DFT results

Q: What does HISS give for O interstitial near the amorphous Hf$_{0.5}$Zr$_{0.5}$O$_2$/amorphous SiO$_2$ interface (5.8 Å from interface 2 in a-Hf$_{0.5}$Zr$_{0.5}$O$_2$, bonded to 2 O for q = +2 and to 1 Hf + 2 Zr for q = -2, E$_F$ at the VBM of a-Hf$_{0.5}$Zr$_{0.5}$O$_2$, relative to O$_2$ molecules) (remark: one site in one model; its depth differs with its charge; not checked against measurements)?
A: The formation energy (charge +2) is -2.47 eV, the formation energy (charge +1) is -0.53 eV and the formation energy (charge -1) is 3.94 eV.

Q: What does r2SCAN+rVV10//rev-vdW-DF2 give for Rh(CF3C(O)CC(CF3)O)(CO)2 adsorbed on Rh(100) (remark: the same calculation in rev-vdW-DF2 missed its lab check)?
A: The formation energy (against Rh(s), CH4(g), H2O(g), HF(g) and H2(g)) is 11.14 eV.

Q: What does HSE give for vacant O site near the junction of Al$_2$O$_3$ with the (001) surface of Si (6.7 Å into the amorphous Al2O3 from interface 2, the lower (001) face of Si against Al2O3, at a site bonded to 3 Al, Fermi level at the VBM of Si, against O2 molecules) (remark: one site in one model; a lower structure may be missing; not checked against measurements)?
A: The formation energy (charge +2) is 4.63 eV.

Q: What does RPBE//rev-vdW-DF2 give for CH3N adsorbed on Al-terminated NiAl(100) (remark: the same calculation in rev-vdW-DF2 missed its lab check)?
A: The formation energy (against CH4(g), NH3(g) and H2(g)) is 0.66 eV.

Q: What does r2SCAN+rVV10//rev-vdW-DF2 give for adsorbed CN on Ir(111) with preadsorbed N at 5.8 atoms/nm² (slab area 1.03 × 10⁻¹⁴ cm² per cell) (remark: the same calculation in rev-vdW-DF2 missed its lab check on clean surfaces)?
A: The formation energy (against CH4(g), NH3(g) and H2(g)) is 2.92 eV and the change in adsorption energy from the clean surface (positive if weaker) is 0.40 eV.

Task: estimate the HISS result for interstitial O near the interface of amorphous HfO2 on amorphous SiO2 (1.0 Å into the amorphous HfO2 from interface 2, bonded to 2 Hf + 1 O at charge +2, bonded to 2 Hf + 1 Si at charge -2, Fermi level at the VBM of amorphous HfO2, against O2 molecules) (remark: one site in one model; not checked against measurements).
Answer: formation energy (charge +2) -2.57 eV and formation energy (charge +1) -0.42 eV

Q: What does HSE give for N on O's site near the interface of amorphous SiO2 on amorphous InGaZnO4 (2.5 Å into the amorphous InGaZnO4 from interface 1, at a site bonded to 1 Ga + 1 In + 1 Zn, Fermi level at the VBM of amorphous InGaZnO4, against N2 molecules and O2 molecules) (remark: one site in one model; includes a wider rearrangement of the stack; not converged with the cell's size; not checked against measurements)?
A: The formation energy (charge +2) is 0.86 eV and the formation energy (charge +1) is 3.30 eV.

Task: estimate the optB88-vdW//rev-vdW-DF2 result for cyclo[CCHCH$_2$CHCHCHCHCH] adsorbed on Al/Cu-terminated θ-CuAl$_2$(101) (remark: the same calculation in rev-vdW-DF2 missed its lab check).
Answer: formation energy (against CH4(g) and H2(g)) 8.81 eV